Computed values

With r²SCAN+U, we obtain for orthorhombic NiSO₄ (Cmcm) (600 K) a 50% quantile of the κL-weighted phonon frequency distribution for a 100 nm grain size of 114 1/cm and a 90% quantile of the κL-weighted phonon frequency distribution for a 100 nm grain size of 290 1/cm.
Calculations on rhombohedral Mg₂InSbO₆ (R3) (300 K) with DFT (r2SCAN) yield a 50% quantile of the κL-weighted phonon frequency distribution for a 100 nm grain size of 94 1/cm and a 90% quantile of the κL-weighted phonon frequency distribution for a 100 nm grain size of 187 1/cm.
With DFT (r2SCAN), we obtain for tetragonal Cs₂UO₄ (I4/mmm) (300 K) a 50% quantile of the κL-weighted phonon frequency distribution for a 100 nm grain size of 82 1/cm and a 90% quantile of the κL-weighted phonon frequency distribution for a 100 nm grain size of 371 1/cm.
Calculations on tetragonal MgP₂ (P4₃2₁2) (600 K) with DFT (r2SCAN) yield a 50% quantile of the κL-weighted phonon frequency distribution for a 100 nm grain size of 69 1/cm and a 90% quantile of the κL-weighted phonon frequency distribution for a 100 nm grain size of 166 1/cm.
Calculations on orthorhombic ordered Ba₀.₇₅Sr₀.₂₅S (Cmmm) (600 K) with r²SCAN+rVV10 yield a 50% quantile of the κL-weighted phonon frequency distribution for a 100 nm grain size of 53 1/cm and a 90% quantile of the κL-weighted phonon frequency distribution for a 100 nm grain size of 118 1/cm.
With r²SCAN+rVV10, we obtain for orthorhombic SrGeSe₂ (Pmc2₁) (600 K) a 50% quantile of the κL-weighted phonon frequency distribution for a 100 nm grain size of 55 1/cm and a 90% quantile of the κL-weighted phonon frequency distribution for a 100 nm grain size of 130 1/cm.
With DFT (r2SCAN), we obtain for β-AlH₃ (600 K) a 50% quantile of the κL-weighted phonon frequency distribution for a 100 nm grain size of 123 1/cm and a 90% quantile of the κL-weighted phonon frequency distribution for a 100 nm grain size of 240 1/cm.
With r²SCAN+U, we obtain for β-MnO2 (P42/mnm) (at 600 K) a 50% quantile of the κL-weighted phonon frequency distribution for a 100 nm grain size of 192 1/cm and a 90% quantile of the κL-weighted phonon frequency distribution for a 100 nm grain size of 371 1/cm.
Calculations on orthorhombic LiSrSb (Pnma) (600 K) with r²SCAN+rVV10 yield a 50% quantile of the κL-weighted phonon frequency distribution for a 100 nm grain size of 58 1/cm and a 90% quantile of the κL-weighted phonon frequency distribution for a 100 nm grain size of 98 1/cm.
With r²SCAN+rVV10, we obtain for CaAl2Se4 (Cccm) (at 300 K) a 50% quantile of the κL-weighted phonon frequency distribution for a 100 nm grain size of 66 1/cm and a 90% quantile of the κL-weighted phonon frequency distribution for a 100 nm grain size of 336 1/cm.
Calculations on monoclinic La₂ScRhO₆ (P2₁/c) (600 K) with DFT (r2SCAN) yield a 50% quantile of the κL-weighted phonon frequency distribution for a 100 nm grain size of 60 1/cm and a 90% quantile of the κL-weighted phonon frequency distribution for a 100 nm grain size of 201 1/cm.
With DFT (r2SCAN), we obtain for Ti5Ge4 (Pnma) (at 300 K) a 50% quantile of the κL-weighted phonon frequency distribution for a 100 nm grain size of 80 1/cm and a 90% quantile of the κL-weighted phonon frequency distribution for a 100 nm grain size of 173 1/cm.
Calculations on schafarzikite-type NiSb₂O₄ (600 K) with r²SCAN+U yield a 50% quantile of the κL-weighted phonon frequency distribution for a 100 nm grain size of 55 1/cm and a 90% quantile of the κL-weighted phonon frequency distribution for a 100 nm grain size of 344 1/cm.
Calculations on orthorhombic KAsO₂ (Pbcm) (300 K) with DFT (r2SCAN) yield a 50% quantile of the κL-weighted phonon frequency distribution for a 100 nm grain size of 63 1/cm and a 90% quantile of the κL-weighted phonon frequency distribution for a 100 nm grain size of 494 1/cm.
With r²SCAN+rVV10, we obtain for orthorhombic Ba₂ZnP₂ (Ibam) (600 K) a 50% quantile of the κL-weighted phonon frequency distribution for a 100 nm grain size of 42 1/cm and a 90% quantile of the κL-weighted phonon frequency distribution for a 100 nm grain size of 110 1/cm.
Calculations on γ-Zn₃(PO₄)₂ (300 K) with DFT (r2SCAN) yield a 50% quantile of the κL-weighted phonon frequency distribution for a 100 nm grain size of 61 1/cm and a 90% quantile of the κL-weighted phonon frequency distribution for a 100 nm grain size of 226 1/cm.
With DFT (r2SCAN), we obtain for CdBeSe2 (Pna21) (at 600 K) a 50% quantile of the κL-weighted phonon frequency distribution for a 100 nm grain size of 39 1/cm and a 90% quantile of the κL-weighted phonon frequency distribution for a 100 nm grain size of 146 1/cm.
Calculations on orthorhombic SrEr₂O₄ (Pnma) (600 K) with DFT (r2SCAN) yield a 50% quantile of the κL-weighted phonon frequency distribution for a 100 nm grain size of 74 1/cm and a 90% quantile of the κL-weighted phonon frequency distribution for a 100 nm grain size of 163 1/cm.
With r²SCAN+U, we obtain for MgMn2SnO6 (R3) (at 300 K) a 50% quantile of the κL-weighted phonon frequency distribution for a 100 nm grain size of 93 1/cm and a 90% quantile of the κL-weighted phonon frequency distribution for a 100 nm grain size of 229 1/cm.
With r²SCAN+U, we obtain for perovskite GdMnO₃ (300 K) a 50% quantile of the κL-weighted phonon frequency distribution for a 100 nm grain size of 80 1/cm and a 90% quantile of the κL-weighted phonon frequency distribution for a 100 nm grain size of 388 1/cm.
Calculations on rhombohedral MnInGaS₄ (R3m) (300 K) with r²SCAN+rVV10 yield a 50% quantile of the κL-weighted phonon frequency distribution for a 100 nm grain size of 65 1/cm and a 90% quantile of the κL-weighted phonon frequency distribution for a 100 nm grain size of 120 1/cm.
With DFT (r2SCAN), we obtain for monoclinic HfF₄ (P2₁/c) (300 K) a 50% quantile of the κL-weighted phonon frequency distribution for a 100 nm grain size of 67 1/cm and a 90% quantile of the κL-weighted phonon frequency distribution for a 100 nm grain size of 190 1/cm.
Calculations on triclinic CuSnF₆ (P-1) (300 K) with DFT (r2SCAN) yield a 50% quantile of the κL-weighted phonon frequency distribution for a 100 nm grain size of 64 1/cm and a 90% quantile of the κL-weighted phonon frequency distribution for a 100 nm grain size of 224 1/cm.
With r²SCAN+rVV10, we obtain for rhombohedral Y₂CBr₂ (R-3m) (600 K) a 50% quantile of the κL-weighted phonon frequency distribution for a 100 nm grain size of 74 1/cm and a 90% quantile of the κL-weighted phonon frequency distribution for a 100 nm grain size of 179 1/cm.